Simulation summary

Mg5S3Se2 in I-4m2, #119 / revTPSS (remark: doubtful) / orientationally averaged effective hole mass (harmonic average): 1.181 m_e
TiPtS4 in P2/m / rev-vdW-DF2 / orientationally averaged effective hole mass (harmonic average): 0.502 m_e
Pb2BrI3 in P3m1, #156 / BLYP+D3 / orientationally averaged effective hole mass (harmonic average): 1.055 m_e
GeSi5C6 in P31m, #157 / DFT-PBE / orientationally averaged effective hole mass (harmonic average): 0.659 m_e
In3AlO6 in R3, #146 / DFT-PBEsol (remark: doubtful) / orientationally averaged effective hole mass (harmonic average): 2.467 m_e
Zn2STe in P-4m2, #115, (110) plane strained biaxially by -2.25%, remaining dimensions unchanged / rev-vdW-DF2 / orientationally averaged effective hole mass (harmonic average): 0.218 m_e / strain-induced change in total energy: 9.965 meV per atom / average in-plane normal stress (+ tensile, − compressive): -2.961 GPa
Ba3Ti2SnO9 in Cmmm, #65 / mBJ (remark: doubtful) / orientationally averaged effective hole mass (harmonic average): 1.512 m_e
Hf3GeO8 in P-43m, #215, (111) in-plane biaxial strain of +1% / DFT-PBE (remark: doubtful) / orientationally averaged effective hole mass (harmonic average): 2.721 m_e
AgNbO3 (silver niobium oxide) in Pm-3m, #221 / DFT-PBEsol / orientationally averaged effective hole mass (harmonic average): 1.562 m_e
Mg5Zn2O7 in Immm, #71 / rSCAN / orientationally averaged effective hole mass (harmonic average): 1.592 m_e
thenardite-type silver sulphate / DFT (LDA) / orientationally averaged effective hole mass (harmonic average): 1.248 m_e
In5AlP6 in Cm, #8, -1% [001] uniaxial strain / DFT-PBEsol / orientationally averaged effective hole mass (harmonic average): 0.169 m_e / strain-induced change in total energy: 0.732 meV per atom / uniaxial stress (+ tensile, − compressive): -0.941 GPa
AcCl3 (actinium trichloride) in P6_3/m, #176, constrained to the AcBr3 lattice / DFT-PBEsol / orientationally averaged effective hole mass (harmonic average): 1.710 m_e
LuAgS2 in I4_1/amd, #141, (100) in-plane biaxial strain of +0.8% / DFT-PBEsol / orientationally averaged effective hole mass (harmonic average): 0.471 m_e / strain-induced change in total energy: 0.949 meV per atom / average in-plane normal stress (+ tensile, − compressive): 0.884 GPa
MgCdZn2Te4 in Pm, #6, (001) in-plane biaxial strain of -0.75% / PBE+D3 / orientationally averaged effective hole mass (harmonic average): 0.238 m_e
trigonal lithium hexafluorozirconate / WC (remark: doubtful) / orientationally averaged effective hole mass (harmonic average): 2.222 m_e
HfZr2TiSe8 in I-42m, #121 / DFT-PBEsol (remark: doubtful: the gap is so narrow that the bands may be inverted) / orientationally averaged effective hole mass (harmonic average): 0.302 m_e
rhombohedral LAO / PBE+D3(BJ) / orientationally averaged effective hole mass (harmonic average): 1.652 m_e
CsAu3AsCl in P3m1, #156 / DFT-PBE / orientationally averaged effective hole mass (harmonic average): 0.330 m_e / elastic stiffness constant C11: 25.14 GPa / elastic stiffness constant C12: 9.95 GPa / elastic stiffness constant C13: 6.68 GPa / elastic stiffness constant C33: 8.99 GPa
Pb2LaTaO6 in Pmm2, #25 / DFT-PBEsol (remark: doubtful) / orientationally averaged effective hole mass (harmonic average): 1.051 m_e
Ag3LiZn2S4 in Imm2, #44, at 5 GPa / RPBE (remark: doubtful: the gap is so narrow that the bands may be inverted) / orientationally averaged effective hole mass (harmonic average): 0.498 m_e
Pb4SnTe5 in I4/mmm / revTPSS / orientationally averaged effective hole mass (harmonic average): 0.135 m_e
Cd7S5Se2 in R3m / DFT-PBEsol / orientationally averaged effective hole mass (harmonic average): 0.284 m_e
WMoS4, sheet, +0.75% uniaxial strain along a shortest lattice vector / DFT-PBEsol / orientationally averaged effective hole mass (harmonic average): 0.482 m_e / strain-induced change in total energy: 0.612 meV per atom / in-plane uniaxial stress (+ tensile, − compressive): 1.020 N/m